Crystal	Symmetry	Case	Functional	Remark	Result	experimental value
MnB<sub>2</sub>	No. 191	under biaxial strain of +3% in the (0001) plane	DFT-LDA	-	density of states N(E) averaged over approximately E<sub>F</sub> ± 0.4 eV 0.221 states/eV per atom; largest local magnetic moment (spin contribution) 2.499 μB	unstrained MnB2 (P6/mmm): ordered moment = 2.6 μB (for Mn, 77 K)
ordered Si<sub>1.5</sub>Ge<sub>0.5</sub>C	No. 8	under biaxial strain of -1.6% in the (001) plane	DFT (PBEsol)	-	density of states N(E) averaged over approximately E<sub>F</sub> ± 0.4 eV 0.147 states/eV per atom	-
TaSiCSn	No. 156	at p = 10 GPa	WC	-	density of states N(E) averaged over approximately E<sub>F</sub> ± 0.4 eV 0.670 states/eV per atom	-
ordered WTiS<sub>3.5</sub>Se<sub>0.5</sub>	No. 8	-	PBE+D3(BJ)	-	density of states N(E) averaged over approximately E<sub>F</sub> ± 0.4 eV 0.507 states/eV per atom	-
ordered W<sub>0.75</sub>Mo<sub>0.25</sub>Si<sub>2</sub>	No. 10	under biaxial strain of -1.5% in the (010) plane	DFT (PBEsol)	-	density of states N(E) averaged over approximately E<sub>F</sub> ± 0.4 eV 0.114 states/eV per atom; elastic strain energy 11.64 meV/atom; average in-plane stress (tensile positive) -9.606 GPa	-
Al<sub>10</sub>CuW	No. 148	-	r2SCAN meta-GGA	-	density of states N(E) averaged over approximately E<sub>F</sub> ± 0.4 eV 0.454 states/eV per atom	-
HfNb3Se8	Cmmm	-	DFT (PBE)	-	density of states N(E) averaged over approximately E<sub>F</sub> ± 0.4 eV 0.569 states/eV per atom	-
Ni4Au5Sn3	P3m1	-	PW91	doubtful: the average over energy may be far from the value at the Fermi level itself, and can even change the other way	density of states N(E) averaged over approximately E<sub>F</sub> ± 0.4 eV 0.520 states/eV per atom	-
ordered Hf<sub>0.25</sub>Ti<sub>0.75</sub>Si	No. 6	Pm-type order, 30% pairs of dissimilar atoms	DFT-LDA	-	density of states N(E) averaged over approximately E<sub>F</sub> ± 0.4 eV 0.398 states/eV per atom	-
Ti3NbCo8	R3m	-1.5% biaxial strain in the (11-20) plane	DFT (PBEsol)	doubtful	density of states N(E) averaged over approximately E<sub>F</sub> ± 0.4 eV 1.392 states/eV per atom	-
W3Ti4MoSi8	Pm	-0.8% biaxial strain in the (010) plane	DFT (PBEsol)	-	density of states N(E) averaged over approximately E<sub>F</sub> ± 0.4 eV 0.612 states/eV per atom; elastic strain energy 1.858 meV/atom; average in-plane stress (tensile positive) -2.816 GPa	-
Ti3ZrNb2N6	P3m1	on the lattice of Hf3ZrNb2N6	r2SCAN meta-GGA	-	density of states N(E) averaged over approximately E<sub>F</sub> ± 0.4 eV 0.457 states/eV per atom	-
Zr<sub>3</sub>Al<sub>4</sub>C<sub>6</sub>	No. 166	-	PBE+rVV10L	-	density of states N(E) averaged over approximately E<sub>F</sub> ± 0.4 eV 0.156 states/eV per atom	-
NiPd<sub>3</sub>Pt<sub>4</sub>Si<sub>8</sub>	No. 6	-	DFT (PBEsol)	-	density of states N(E) averaged over approximately E<sub>F</sub> ± 0.4 eV 0.260 states/eV per atom	-
SnMg<sub>14</sub>Sb	No. 38	under biaxial strain of -1.6% in the (001) plane	DFT (PBEsol)	-	density of states N(E) averaged over approximately E<sub>F</sub> ± 0.4 eV 0.428 states/eV per atom; average in-plane stress (tensile positive) -1.505 GPa	-
Al<sub>7</sub>NiPt<sub>2</sub>Ru<sub>4</sub>	No. 99	at p = 6 GPa	DFT-LDA	-	density of states N(E) averaged over approximately E<sub>F</sub> ± 0.4 eV 0.433 states/eV per atom	-
Ni<sub>5</sub>Te<sub>8</sub>	No. 164	under biaxial strain of -0.8% in the (11-20) plane	DFT (PBE)	-	density of states N(E) averaged over approximately E<sub>F</sub> ± 0.4 eV 0.601 states/eV per atom; elastic strain energy 1.021 meV/atom; average in-plane stress (tensile positive) -0.874 GPa	-
Mn<sub>2</sub>LiTe<sub>4</sub>	No. 227	ferromagnetic configuration	DFT-LDA	-	density of states N(E) averaged over approximately E<sub>F</sub> ± 0.4 eV 0.630 states/eV per atom; largest local magnetic moment (spin contribution) 3.332 μB	-
ordered Ta<sub>0.5</sub>Nb<sub>0.5</sub>N	No. 187	-	DFT (PBEsol)	-	density of states N(E) averaged over approximately E<sub>F</sub> ± 0.4 eV 0.095 states/eV per atom; total energy minus that of the Amm2 configuration in which 58% of pairs are unlike -0.151 meV/atom	-
Al<sub>9</sub>Fe<sub>2</sub>Ba	No. 191	under biaxial strain of -1.5% in the (0001) plane	MS2	doubtful	density of states N(E) averaged over approximately E<sub>F</sub> ± 0.4 eV 0.513 states/eV per atom	-
Ti2NbW3Al10	P4mm	+1.5% biaxial strain in the (110) plane	DFT-LDA	-	density of states N(E) averaged over approximately E<sub>F</sub> ± 0.4 eV 0.516 states/eV per atom; elastic strain energy 7.225 meV/atom; average in-plane stress (tensile positive) 5.102 GPa	-
MoTaSe<sub>4</sub>	No. 164	-	PBE+D3(BJ)	-	density of states N(E) averaged over approximately E<sub>F</sub> ± 0.4 eV 0.353 states/eV per atom	-
Ni<sub>3</sub>CoSi<sub>8</sub>	No. 221	-	r2SCAN meta-GGA	doubtful	density of states N(E) averaged over approximately E<sub>F</sub> ± 0.4 eV 0.138 states/eV per atom	-
ordered Mg<sub>0.5</sub>Hg<sub>0.5</sub>Se<sub>5</sub>	No. 12	-	DFT (PBE)	-	density of states N(E) averaged over approximately E<sub>F</sub> ± 0.4 eV 0.236 states/eV per atom	-
ordered W<sub>0.75</sub>Mo<sub>0.25</sub>Se<sub>0.5</sub>Te<sub>1.5</sub>	No. 6	-	SCAN	-	density of states N(E) averaged over approximately E<sub>F</sub> ± 0.4 eV 0.223 states/eV per atom	-
TaSi7C8	R3m	+1.6% uniaxial strain along [0001]	DFT (PBE)	doubtful: the average over energy may be far from the value at the Fermi level itself, and can even change the other way	density of states N(E) averaged over approximately E<sub>F</sub> ± 0.4 eV 0.148 states/eV per atom	-
W<sub>3</sub>ZrO<sub>8</sub>	No. 115	-	revPBE	doubtful	density of states N(E) averaged over approximately E<sub>F</sub> ± 0.4 eV 0.408 states/eV per atom	-
AlGa<sub>7</sub>N<sub>3</sub>As<sub>5</sub>	No. 8	-	DFT (PBEsol)	-	density of states N(E) averaged over approximately E<sub>F</sub> ± 0.4 eV 0.115 states/eV per atom	-
In<sub>6</sub>Au<sub>4</sub>K	No. 187	-	DFT-LDA	-	density of states N(E) averaged over approximately E<sub>F</sub> ± 0.4 eV 0.338 states/eV per atom	-
Al<sub>8</sub>CoLu<sub>2</sub>	No. 123	shear strain of +2.25% between the [100] and [001] directions	DFT (PBE)	-	density of states N(E) averaged over approximately E<sub>F</sub> ± 0.4 eV 0.316 states/eV per atom	-
ordered Ta<sub>0.5</sub>Nb<sub>1.5</sub>VN<sub>3</sub>	No. 156	-	DFT-LDA	-	density of states N(E) averaged over approximately E<sub>F</sub> ± 0.4 eV 0.183 states/eV per atom	-
ordered Ta<sub>0.25</sub>Nb<sub>0.75</sub>S<sub>2</sub>	No. 156	-	PBE+rVV10L	doubtful	density of states N(E) averaged over approximately E<sub>F</sub> ± 0.4 eV 0.668 states/eV per atom	-